At the r2SCAN level, La2SF4 in R-3m shows a pressure coefficient of the band gap dE_g/dP of 48.1 meV/GPa, a calculated change in band gap per unit volumetric strain of -4.93 eV, a calculated change in the smallest direct energy gap per unit volumetric strain of -4.93 eV and a hydrostatic bulk modulus of 103 GPa.

At the r2SCAN+rVV10 level, MgAl2TeSe3 in P1 shows an average Bader volume of Mg of 7.1 Å³, an average Bader volume of Al of 6.7 Å³, an average Bader volume of Te of 47.6 Å³ and an average Bader volume of Se of 40.1 Å³.

According to r2SCAN+rVV10 shifted to the HSE06 gap, CsSrMnS4 in P21/m has a refractive index n (λ → ∞) of 2.60, an electronic dielectric constant of 6.78, a refractive index at a wavelength of 589 nm of 2.44, a long-wavelength birefringence of 0.317, a double refraction for 589 nm light of 0.284 and an optical absorption edge at 1 μm⁻¹ (direct transitions only) of 1.23 eV.

At the HSE06 level, TlIrF6 in R-3m shows a calculated smallest valence-to-conduction band separation at the same k-point of 1.66 eV.

At the r2SCAN level, RbCaCuF6 in Imma shows a me* (DOS) of 11 m_0, a Nc at 300 K of 8.9e+20 cm⁻³, an energy distance to the next-lowest conduction band with the same spin orientation of 0.54 eV, an effective mass of a hole (m*h) of 6.9 m_0, an effective hole mass for density of states calculations of 12 m_0 and an effective valence band density of states (300 K) of 1e+21 cm⁻³.

At the r2SCAN level, ScHfB4 in Immm shows a density of states at the Fermi energy including spin-orbit interaction of 0.18 per eV per atom and a cohesive energy Ec including the spin-orbit interaction of 6.80 eV atom⁻¹.

At the r2SCAN level, Zr2Ta2Rh in I4/mmm shows an unsigned quadrupole coupling constant (QCC) of Ta of 1577 MHz, a highest nuclear quadrupole resonance frequency of tantalum of 338 MHz, a Vzz(Rh) of -6.72 ×10²¹ V/m² and an EFG asymmetry (Rh) of 0.00.

At the r2SCAN+U level, ThPu2O6 in P-3m1 shows a ΔHf of -3.8 eV atom⁻¹.

At the r2SCAN level, ZrNi4Al in F-43m shows a mean net atomic charge of Zr from Bader analysis of 1.57 e, a mean net atomic charge of Ni from Bader analysis of -0.65 e and a mean net atomic charge of Al from Bader analysis of 1.03 e.

At the r2SCAN+U+rVV10 level, CsPbFe2Cl8 in P-1 shows a Cs 5p PDOS per atom integrated over occupied states of 6.0, a cesium 5p band centre (filled states only, Fermi level at zero) of -7.47 eV, a Pb 6s PDOS per atom integrated over occupied states of 2.0, a lead 6s band centre (filled states only, Fermi level at zero) of -7.14 eV, a Pb 6p PDOS per atom integrated over occupied states of 1.2 and a Fe 3d PDOS per atom integrated over occupied states of 6.0.

According to r2SCAN, the 237Np Mössbauer parameters of NpO(SO4) in C2/c has a chemical isomer shift of neptunium with respect to NpAl2 of -1 mm/s.

At the r2SCAN level, Na3NO4 in Pbca shows a b-axis hole mass mh,b of 18 m_0, an effective hole mass parallel to a of 30 m_0 and a m*h,∥c of 32 m_0.